{"formula": "Be2 Cd3 Se4 Te1", "sg": "Imm2", "xc": "DFT-HSE06", "calculated bandgap energy [eV]": 1.6}
{"formula": "titanite-type CaGe₂O₅", "sg": "C2/c", "case": "under +1.8% shear between [100] and [010]", "xc": "GLLB-SC", "calculated bandgap energy [eV]": 5.2}
{"formula": "Hf1 Sc1 Sn1", "sg": "P4/nmm", "xc": "vdW-DF-C09", "calculated bandgap energy [eV]": 0.0}
{"formula": "KHSeO3", "sg": "P-1", "xc": "SCAN", "calculated bandgap energy [eV]": 4.7}
{"formula": "Hg1 P2 Rb4", "sg": "R3̄m", "xc": "vdW-DF-cx", "calculated bandgap energy [eV]": 0.9}
{"formula": "Cu2 Ge4 V1 Zr1", "sg": "P4mm", "xc": "PBEsol+DMFT", "calculated bandgap energy [eV]": 0.0}
{"formula": "monoclinic AlNbO₄", "case": "under +3% shear between [100] and [010]", "xc": "DFT-r2SCAN", "calculated bandgap energy [eV]": 4.0}
{"formula": "Li2 Mn1 O6 Te1", "sg": "R3", "case": "uud spin arrangement", "xc": "DFT-PBEsol", "calculated bandgap energy [eV]": 1.0}